At the DFT (PBEsol) level, one excess Pd atom in cubic CoSi<sub>2</sub> (cobalt disilicide) (space group No. 225) (having replaced one Co by kick-out, that Co pushed off its site) (remark: not checked against measurements) shows a formation energy relative to that of Pd's most stable site (extreme Co-rich limit, where a native defect costs no energy) of 0.11 eV, a formation energy relative to that of Pd's most stable site (extreme Si-rich limit, where a native defect costs no energy) of 0.97 eV and a formation energy relative to that of Pd's most stable site (chemical potentials midway between their two extremes) of 0.54 eV.